Simulation summary

When La8P3Se5 (R-3m) is calculated with r2SCAN+rVV10, the single-crystal elastic constant C11 is 130 GPa, the single-crystal elastic constant C12 is 39.9 GPa, the single-crystal elastic constant C13 is 58.1 GPa, the single-crystal elastic constant C33 is 110 GPa, the single-crystal elastic constant C44 is 62.0 GPa and the single-crystal elastic constant C14 is -25.4 GPa.
When PdPt₄Ag₄ (I4/mmm) is calculated with DFT (r2SCAN), the D(EF) with spin-orbit interaction is 0.66 per eV per atom.
We ran r2SCAN+rVV10 on C10H11Br3N4NiO (P-1) and found that its spontaneous magnetization is 0.065 T.
We ran DFT (r2SCAN) on CoGaGe (F-43m) and found that its avg. Bader charge (Co) is -0.48 e, its avg. Bader charge (Ga) is 0.46 e and its avg. Bader charge (Ge) is 0.02 e.
When Ca₂LaIrO₆ (P2₁/c) is calculated with DFT (r2SCAN), the EFG Vzz (Ca) is -3.41 ×10²¹ V/m², the electric field gradient asymmetry η at the calcium nucleus is 0.72, the modulus of the calcium nuclear quadrupole coupling e²Qq/h is 3.37 MHz, the highest nuclear quadrupole resonance frequency of calcium is 0.682 MHz, the EFG Vzz (La) is -16.0 ×10²¹ V/m² and the electric field gradient asymmetry η at the lanthanum nucleus is 0.53.
We ran r2SCAN+rVV10 on La₃AsPO (P2₁/m) and found that its avg. Bader charge (La) is 1.67 e, its avg. Bader charge (As) is -1.83 e, its avg. Bader charge (P) is -1.81 e and its avg. Bader charge (O) is -1.36 e.
We ran DFT (r2SCAN) on Zr4RhZn (P4/mmm) and found that its shortest Zr–Rh bond length is 2.85 Å and its shortest Zr–Zn bond length is 2.92 Å.
We ran hybrid DFT (HSE06) on Rb₂MnBr₃Cl (Ama2) and found that its max. abs. magnetic moment per Mn atom (within atomic spheres) is 4.34 Bohr magnetons.
We ran DFT (r2SCAN) on Na₂Cu(SeO₄)₂ (P1̄) and found that its average volume per atom is 14.3 A^3/atom.
When Ca₃Ag₉Al₂ (Immm) is calculated with DFT (r2SCAN), the Ca 3d partial density of states at the Fermi level per eV per Ca atom is 0.37, the Ag 4d partial density of states at the Fermi level per eV per Ag atom is 0.043 and the Al 3p partial density of states at the Fermi level per eV per Al atom is 0.75.
We ran DFT (r2SCAN) on WMo₃ (P4/mmm) and found that its lightness in the CIE L*a*b* color space is 81, its CIE 1976 a* coordinate is 1, its yellowness (b*) is -1 and its C* is 1.
When SrSn₂Br₆·5H₂O (C2/c) is calculated with r2SCAN+rVV10, the calculated direct gap Eg,dir with spin-orbit coupling included is 3.49 eV.
When KB₃SeO₇ (P2₁/c) is calculated with DFT (r2SCAN), the 3p-projected electron count per K site in the occupied bands is 6.0, the centre of gravity of the occupied K 3p states with respect to the top of the valence band is -10.71 eV, the 2p-projected electron count per B site in the occupied bands is 1.1, the centre of gravity of the occupied B 2p states with respect to the top of the valence band is -5.45 eV, the 4p-projected electron count per Se site in the occupied bands is 2.2 and the centre of gravity of the occupied Se 4p states with respect to the top of the valence band is -4.55 eV.
When GeIrTe (P2₁/c) is calculated with DFT (r2SCAN), the single-crystal elastic constant C44 is 84.1 GPa, the single-crystal elastic constant C55 is 76.8 GPa, the single-crystal elastic constant C66 is 104 GPa, the single-crystal elastic constant C15 is 8.3 GPa, the single-crystal elastic constant C25 is -17.4 GPa and the single-crystal elastic constant C35 is -20.5 GPa.
When Ca₃Y₃MnSe₈ (R3̄m) is calculated with r2SCAN+rVV10, the avg. Bader charge (Ca) is 1.47 e, the avg. Bader charge (Y) is 1.90 e, the avg. Bader charge (Mn) is 1.18 e and the avg. Bader charge (Se) is -1.41 e.
We ran r2SCAN+U on LiFeGe₂O₆ (C2/c) and found that its shear modulus is 52.5 GPa, its Young's modulus of elasticity is 132 GPa, its Poisson's ratio is 0.26, its ρ is 4.63 g/cc, its incompressibility K is 79.9 GPa and its universal anisotropy is 1.6.
When C12H20AuN3Se (P-1) is calculated with r2SCAN+rVV10, the 2p-projected electron count per N site in the occupied bands is 3.4, the centre of gravity of the occupied N 2p states with respect to the top of the valence band is -4.75 eV, the 1s-projected electron count per H site in the occupied bands is 0.7, the centre of gravity of the occupied H 1s states with respect to the top of the valence band is -4.78 eV, the 5d-projected electron count per Au site in the occupied bands is 9.6 and the centre of gravity of the occupied Au 5d states with respect to the top of the valence band is -2.24 eV.
When K₆WAs₄ (P6₃mc) is calculated with r2SCAN+rVV10, the E_above_hull is 0.0 meV atom⁻¹, the cohesion energy is 2.94 eV/atom, the ρ is 3.27 g/cc and the formation energy with SOC is -0.553 eV/atom.
We ran r2SCAN+rVV10 on Dy₄Te₃S₄ (C2/m) and found that its me* is 0.40 m0.
We ran DFT (r2SCAN) on Ba₂NbSbO₆ (Pmmn) and found that its EFG Vzz (Ba) is 9.16 ×10²¹ V/m², its electric field gradient asymmetry η at the barium nucleus is 0.90, its modulus of the barium nuclear quadrupole coupling e²Qq/h is 52.3 MHz, its highest nuclear quadrupole resonance frequency of barium is 29.4 MHz, its EFG Vzz (Nb) is -6.15 ×10²¹ V/m² and its electric field gradient asymmetry η at the niobium nucleus is 0.82.
We ran r2SCAN+rVV10 shifted to the HSE06 gap on Pr₄N₂Te₃ (Pnma) and found that its index of refraction along a at a wavelength of 589 nm is 3.14, its index of refraction along b at a wavelength of 589 nm is 3.63 and its index of refraction along c at a wavelength of 589 nm is 3.26.
When Cr₂VMoO₆ (R3) is calculated with r2SCAN+U, the me* is 8.40 m0.
When LiTl₂CdCl₅ (Cmc2₁) is calculated with r2SCAN+rVV10, the centre of gravity of the occupied Cl 3p states with respect to the top of the valence band is -2.32 eV.
We ran r2SCAN+rVV10 on Rb4VSe4 (P42/nmc) and found that its average volume per atom is 35.6 A^3/atom.
When V₄W₅Mo (C2/m) is calculated with DFT (r2SCAN), the avg. Bader charge (V) is 0.69 e, the avg. Bader charge (W) is -0.51 e and the avg. Bader charge (Mo) is -0.25 e.
When BaYAgSe₂S (Cmcm) is calculated with r2SCAN+rVV10, the DOS effective mass md* of the conduction band is 0.66 m0, the CB effective density of states at 300 K is 1.3e+19 cm^-3, the E_CB2 − E_CB1 is 0.36 eV, the hole mass is 0.68 m0, the valence band DOS mass is 0.72 m0 and the VB effective density of states at 300 K is 1.5e+19 cm^-3.
We ran DFT (r2SCAN) on Ag2C2O5 (P1) and found that its single-crystal elastic constant C44 is 13.9 GPa, its single-crystal elastic constant C55 is 21.1 GPa, its single-crystal elastic constant C66 is 7.8 GPa, its single-crystal elastic constant C14 is -7.8 GPa, its single-crystal elastic constant C15 is -11.8 GPa and its single-crystal elastic constant C16 is -12.3 GPa.
We ran DFT (r2SCAN) on CrMnRhZn (F-43m) and found that its interband imaginary permittivity ε″ at 3 eV is 15 and its interband imaginary permittivity ε″ at 5 eV is 7.4.
We ran DFT (r2SCAN) on NiPd14Sb (Amm2) and found that its magnetic moment is 0.22 μB per atom.
When Fr2LiPmI6 (Fm-3m) is calculated with r2SCAN+rVV10, the energy separation ΔE to the next valence band is 0.00 eV.
When ZnFeSnF6 (C2) is calculated with r2SCAN+U, the effective electron mass in the c direction is 0.57 m0, the electron m* (∥ a) is 0.64 m0 and the me* along b is 0.64 m0.
We ran DFT (r2SCAN) on HfIr₃Zn₂ (Cmmm) and found that its unscreened Drude plasma energy is 4.66 eV, its smallest principal Drude plasma energy ħω_p is 4.36 eV, its energy of the lowest plasmon mode is 18.91 eV, its αs (opaque sample) is 47 %, its luminous transmittance T_lum for a 10 nm thin film is 25 % and its width of the photon-energy range with hyperbolic dispersion is 0.00 eV.